Within optB88-vdW on rev-vdW-DF2 geometries, an ordered monolayer of the thiol C11H25NS (R-SH → RS* + ½ H2, R = 11-aminoundecyl) on bare (0001)-oriented cobalt surface (4.76 molecules/nm², 1 per cell) (remark: not checked against measurements; uncertain by about 0.2 μB) is found to have an adsorption-induced change in the spin magnetic moment of the ferromagnetic slab of -0.7 μB per molecule.